Simulation summary

Compound & Space group & Case & Functional & Remark & Result \\
\hline
surface reaction MoI4_ad → MoI3_ad + I_ad on Si-terminated MoSi2(112) (tetragonal phase) in the presence of 19.4 coadsorbed Mo per nm² & - & 1.24 nm² cell & RPBE//rev-vdW-DF2 & the barrier may be too high, as the path starts above the reactants' lowest state; the surface itself rearranges; the layer rearranges into a lower form than its reference; only an estimate, as no saddle converged; further bonds break past the saddle & ETS relative to the gas-phase reactant -5.82 eV \\
amorphous Si3N4 with 4.3 NH2 and 4.3 NH per nm² & - & etch step (*N)2SiF2 + HF(g) → (*N)SiF3 + *NH (HF breaking the Si-N back bond; once the site has reacted with 1 HF), at the Si that starts bonded to F at 1.59, F at 1.60, N at 1.72 and N at 1.73 Å, whose 1.72 Å bond breaks, 1.16 nm² cell & r²SCAN+rVV10 & its edge-sharing tetrahedra may be unusually reactive; one patch of a glass that a learned potential made; one site of one small amorphous model; the surface is metastable, as it has a lower form & change in outward dipole moment per cell from the initial surface to the adsorbed products -0.06 e Å \\
BiSbTe3 & P2/m, no. 10 & nickel at an interstitial site, an ordered alloy & r²SCAN+rVV10 with HSE06 band edges & a lower state may be missing; a further charge may be stable; a charge may not be stable; this method missed its lab check & highest stable charge q 2 e; lower end of the stable charge-state range 0.00 e \\
clean GaAs(001)-β2(2×4) & - & reaction Sb(CH3)3(g) → Sb(CH3)2* + CH3* (dissociative adsorption; Sb(CH3)2 goes to the As atom and CH3 to the Ga atom) at a threefold atom at the trench's edge and the dimer atom that it bears (bare Ga and bare As), 2.55 nm² cell & r²SCAN+rVV10 & this method missed its lab check on barriers; a higher saddle may lie on the way; a lower path may exist & activation energy from the adsorbed state 1.76 eV; transition state energy with respect to the isolated reactants 0.55 eV; reverse barrier 1.97 eV \\
amorphous In-Ga-Zn oxide (In:Ga:Zn = 3:1:2) & - & O atom (bonded to 4 In; 3.21 Å from the defect) at interstitial H (charge +1; as a hydroxyl; nearest metals Zn at 2.5 Å, In at 2.5 Å, In at 2.8 Å, In at 2.9 Å and Ga at 2.9 Å) & HSE06 on r²SCAN geometries & such values missed their lab check; a learned potential made the glass & ¹⁷O quadrupolar coupling constant C_Q -1.69 MHz \\
α-cristobalite SiO2(101) with 4.9 F per nm² & - & ligand transfer F* + Htfac → tfac* + HF (tfac = trifluoroacetylacetonate), which hands tfac to a top Si atom (originally bonded to 3 O and 1 F), 1.63 nm² cell & ωB97M-V//r²SCAN+rVV10 & not checked against measurements; the product has a lower form & energy of reaction between the separated reactants and the separated products 0.77 eV; desorption energy of the volatile product 0.18 eV \\
Cu & Fm-3m, no. 225 & Ni_Cu-H_i pair, 108-site supercell, 3.99 Å apart, sharing 1 host neighbour, H beside 6 Cu & RPBE on rescaled r²SCAN geometries & not checked against measurements & E_bind (> 0 attractive, < 0 repulsive) 0.012 eV \\
cubic La2O3 & - & tantalum at an interstitial site & DFT (r2SCAN) & - & Q_Bader(Ta), q = -1 0.75 e \\